First-principles data

| formula | space group | system | functional | remark | result |
|---|---|---|---|---|---|
| Ca₄Cu | No. 221 | gold atom occupying a copper lattice site (AuCu), 1 in 8 | GGA-PBEsol | doubtful | electronic DOS in a window of about ±0.4 eV centered on the Fermi energy 1.054 states/eV per atom |
| WIr₂Al | No. 123 | - | HSE | - | electronic DOS in a window of about ±0.4 eV centered on the Fermi energy 0.178 states/eV per atom; Voigt–Reuss–Hill shear modulus 193.6 GPa; Hill-averaged Young's modulus 481.6 GPa; elastic stiffness c11 636.1 GPa; elastic stiffness c12 130.6 GPa; elastic stiffness c13 200.1 GPa |